orthorhombic TaW3 [Immm, No. 71], -2% isotropic strain within the (001) plane by DFT (r2SCAN) => volume 16.0 Å³/atom